DFT results

Compound, Case, Theory, Remark, Nuclear quadrupole coupling constant C_Q of ¹⁷O [MHz]
amorphous oxide with a metal composition of In:Ga:Zn = 1:3:2, "O atom (bonded to 2 Ga and 1 Zn at 1.82 to 1.92 Å), defect-free quenched configuration #3", HSE06 on r2SCAN geometries, such values missed their lab check; a learned potential made the glass, 5.13
low-density amorphous InGaZnO4 (5.24 g/cm³), "O atom (bonded to 1 In, 1 Ga and 1 Zn at 1.82 to 2.05 Å), defect-free quenched configuration #7", LAK on r2SCAN geometries, such values missed their lab check; a learned potential made the glass, 4.45
amorphous oxide with a metal composition of In:Ga:Zn = 4:1:1, "O atom (bonded to 4 In; 3.60 Å from the defect) at an O vacancy (charge 0; the missing O was bonded to 3 In and 1 Zn; nearest metals In at 1.9 Å, In at 2.0 Å, In at 2.4 Å, Zn at 2.7 Å and Ga at 3.6 Å)", LAK on r2SCAN geometries, such values missed their lab check; a learned potential made the glass; it may ionize in a larger cell, 0.78
amorphous GaZnO_x (Ga/Zn = 1/1), "O atom (bonded to 2 Ga and 1 Zn; 3.44 Å from the defect) at interstitial H (charge +1; as a hydroxyl; nearest metals Ga at 2.4 Å, Ga at 2.4 Å, Ga at 2.9 Å, Ga at 3.1 Å and Ga at 3.7 Å)", LAK on r2SCAN geometries, such values missed their lab check; a learned potential made the glass, 4.98